Simulation summary

Formula  System  Method  Remark  Result
glassy Ga₂O₃  O atom (neighbours Ga at 1.87 Å (which has 4 O), Ga at 1.92 Å (5 O), Ga at 2.00 Å (6 O); 2.67 Å from the defect) at an O vacancy (charge +1; the missing O was bonded to 3 Ga; nearest metals Ga at 1.7 Å, Ga at 1.8 Å, Ga at 2.1 Å, Ga at 3.1 Å and Ga at 3.1 Å)  LAK on r²SCAN geometries  a learned potential made the glass; this form is never the stable one in HSE06  s contribution to the local spin moment in the PAW sphere 0.007 electrons; p-projected spin density integrated over the atomic PAW sphere 0.049 electrons
reactant-complex minimum on the gas-phase potential energy surface for HfCl₄ + SiH(NH₂)₃ → HfHCl₃ + SiCl(NH₂)₃  singlet; second reactant: a molecular model of a hydride on nitride; surface modeled: silicon nitride  ωB97X-D3(BJ)  -  distance between the Hf and Cl atoms whose bond is broken in the reaction 2.44 angstrom; Hf-Cl Mayer bond order (bond broken by the reaction) 0.88; distance between the Si and H atoms whose bond is broken in the reaction 1.48 angstrom; Si-H Mayer bond order (bond broken by the reaction) 0.98; d(Hf–H) for the bond formed by the reaction 4.16 angstrom; hafnium-hydrogen bond order from Mayer analysis for the bond that the reaction forms 0.00